Calculated properties

compound	symmetry	case	method	remark	result
FeMn	P-6m2	(11-20) facet, 4.9 Å film	PBEsol+SOC	doubtful	surface formation energy 3.47 J m-2
AlGeSc	C2/m	-	HSE12+SOC	-	computed band gap 0.00 eV
ordered CdS0.25Se0.75	C2/m	-	DFT-r2SCAN	doubtful: the average over energy may be far from the value at the Fermi level itself, and can even change the other way	electronic density of states near the Fermi level (within about 0.4 eV) 0.218 states/eV per atom
Al3NiTa2	P63/mmc	-	TASK	-	electronic density of states near the Fermi level (within about 0.4 eV) 0.389 states/eV per atom
In3Mg8	C2/m	(1 1 0) facet, 8.1 Å film	DFT-r2SCAN	-	average nearest-neighbour interatomic distance 3.002 Å; extent of the slab's atomic coordinates along the surface normal 7.233 Å; separation of the closest pair of atoms 2.946 Å
O2Si	P212121	lithium substitutional on silicon (Li(Si)) (site 1 of 2), 1 in 8	DFT-r2SCAN	-	net spin magnetic moment per cell 3 μB; largest on-site spin moment 0.691 μB
V7Al	Cmmm	neutral Al vacancy, 32-atom cell	DFT-HSE06	-	electronic density of states near the Fermi level (within about 0.4 eV) 0.837 states/eV per atom
ordered CdSe0.875Te0.125	Pm	-	HLE17	-	computed largest energy gap near the Fermi level 1.421 eV; computed gap between the highest occupied and lowest unoccupied levels 1.421 eV
As3Cd2PPbSn	P1	-	BEEF-vdW	-	bulk modulus K 43 GPa
Si3Y	I4/mmm	indium substitutional on silicon (In(Si)) (site 2 of 2), 1 in 24	r²SCAN+SOC	-	electronic density of states near the Fermi level (within about 0.4 eV) 0.341 states/eV per atom
ordered Zr0.75Hf0.25O2	Pmm2	neutral interstitial hafnium (Hf(i)), 24-atom cell, from the pure elements	WC	doubtful: it includes the strain energy of another functional's geometry	formation energy E_f 2.68 eV
ordered Hg0.25Zn0.75S0.25Se0.75	Cm	(0 1 0) facet, 6.0 Å film	DFT-HSE06	-	computed smallest direct gap 2.484 eV
Pd3Rh3Sc5Y	Imm2	-	DFT-PBEsol	-	volume 17.3 Å³/atom
Pt2Sn	I4/mmm	(100) surface, 3.9 Å film	DFT-HSE06	-	work function Φ 4.83 eV
Al2In2N3P	P3m1	-	r²SCAN-L	doubtful: it includes the strain energy of another functional's geometry	ΔEf -0.53 eV/atom
Ir4Rh	R-3m	neutral interstitial oxygen (O(i)), 35-atom cell, Rh-rich	SevenNet-0 (machine-learned potential)	-	formation energy E_f 2.14 eV